First-principles data

r²SCAN gives tetragonal NbCuGeSi (space group P4/nmm) an unscreened Drude plasma energy of 2.00 eV, a lowest unscreened intraband plasma energy over electric-field directions of 1.95 eV, a lowest plasmon excitation energy of 19.22 eV, a solar absorptivity of the opaque material of 47 %, a fraction of daylight transmitted by a 10-nm-thick film of 16 % and an energy width ΔE of the hyperbolic window of 0.00 eV.
r²SCAN predicts that tetragonal BaMgIrSi (space group P4/nmm) has an unscreened Drude plasma energy of 3.81 eV, a lowest unscreened intraband plasma energy over electric-field directions of 1.46 eV, a lowest plasmon excitation energy of 8.69 eV, a Q_LSP (−ε′/ε″) at 633 nm of 0.28, a solar absorptivity of the opaque material of 46 % and a fraction of daylight transmitted by a 10-nm-thick film of 47 %.
r²SCAN predicts that Ca2LaPt3 (space group Cmmm) has an unscreened Drude plasma energy of 4.79 eV, a lowest unscreened intraband plasma energy over electric-field directions of 4.74 eV, a lowest plasmon excitation energy of 10.81 eV, a Q_LSP (−ε′/ε″) at 633 nm of 0.29, a solar absorptivity of the opaque material of 42 % and a fraction of daylight transmitted by a 10-nm-thick film of 28 %.
r²SCAN predicts that tetragonal Sr2Pt4Sn3Bi (space group P-4m2) has an unscreened Drude plasma energy of 4.37 eV, a lowest unscreened intraband plasma energy over electric-field directions of 2.39 eV, a lowest plasmon excitation energy of 11.73 eV, a Q_LSP (−ε′/ε″) at 633 nm of 0.65, a solar absorptivity of the opaque material of 36 % and a fraction of daylight transmitted by a 10-nm-thick film of 37 %.
r²SCAN gives orthorhombic Ca2Rh3P3 (space group Immm) an unscreened Drude plasma energy of 2.78 eV, a lowest unscreened intraband plasma energy over electric-field directions of 1.87 eV, a lowest plasmon excitation energy of 18.02 eV, a Q_LSP (−ε′/ε″) at 633 nm of 0.09, a solar absorptivity of the opaque material of 46 % and a fraction of daylight transmitted by a 10-nm-thick film of 31 %.
r²SCAN predicts that monoclinic SrPt2Al3 (space group C2/m) has an unscreened Drude plasma energy of 3.87 eV, a lowest unscreened intraband plasma energy over electric-field directions of 2.86 eV, a lowest plasmon excitation energy of 14.24 eV, a Q_LSP (−ε′/ε″) at 633 nm of 0.93, a solar absorptivity of the opaque material of 34 % and a fraction of daylight transmitted by a 10-nm-thick film of 38 %.
r²SCAN gives niobium germanium carbide MAX phase (space group P63/mmc) an unscreened Drude plasma energy of 4.58 eV, a lowest unscreened intraband plasma energy over electric-field directions of 4.37 eV, a lowest plasmon excitation energy of 18.88 eV, a solar absorptivity of the opaque material of 43 %, a fraction of daylight transmitted by a 10-nm-thick film of 23 % and an energy width ΔE of the hyperbolic window of 0.00 eV.
r²SCAN predicts that tetragonal La2MgPt4Zn3 (space group P-4m2) has an unscreened Drude plasma energy of 4.38 eV, a lowest unscreened intraband plasma energy over electric-field directions of 4.32 eV, a lowest plasmon excitation energy of 10.78 eV, a Q_LSP (−ε′/ε″) at 633 nm of 0.40, a solar absorptivity of the opaque material of 38 % and a fraction of daylight transmitted by a 10-nm-thick film of 34 %.